Cs3PO3S [P21/m]
functional: DFT-r2SCAN
ρ: 4.26 g cm⁻³
formation energy with respect to competing phases: -40 meV atom⁻¹
E_coh per atom: 4.22 eV per atom

BaNi(CO3)2 [R-3c]
functional: DFT-r2SCAN
mean atomic volume: 12 A^3/atom

La9Cu2S8 [R-3m]
functional: DFT-r2SCAN
E_f: -2.1 eV per atom

defect chalcopyrite magnesium gallium selenide
functional: DFT-HSE06
magnetic moment: 0.0 μB per atom

LiAuO2 [P42/mmc]
functional: DFT-r2SCAN
magnetic moment: 0.0 μB per atom

zinc indium telluride [I-4]
functional: DFT-r2SCAN
ρ: 5.56 g cm⁻³
formation energy with respect to competing phases: -23 meV atom⁻¹
E_coh per atom: 2.70 eV per atom
measured: density 5.83 g/cm³ (defect chalcopyrite)

SrAuP [P63/mmc]
functional: DFT-HSE06
E_f: -1.0 eV per atom

Ra7Rh2O11 [I4/mmm]
functional: DFT-r2SCAN
remark: the magnetic order is undecided
maximum magnetic moment on an individual atom: 0.57 μ_B
saturation magnetization: 0.00 T
absolute DOS spin polarization at EF: 0.0 %
energetic preference for ferromagnetism over the lowest-lying alternative ordering: 0.0 meV per magnetic atom

GdMg2Cu3 [P4/nmm]
functional: DFT-r2SCAN
magnetic moment: 0.0 μB per atom

CsThICl3F [Pnma]
functional: r2SCAN+rVV10
ρ: 3.97 g cm⁻³
formation energy with respect to competing phases: 54 meV atom⁻¹
E_coh per atom: 4.57 eV per atom

WSi2N4 [P-6m2]
functional: DFT-r2SCAN
ρ: 6.23 g cm⁻³
E_coh per atom: 6.31 eV per atom

K2SrSnI6 [P21/c]
functional: DFT-r2SCAN
mean atomic volume: 44 A^3/atom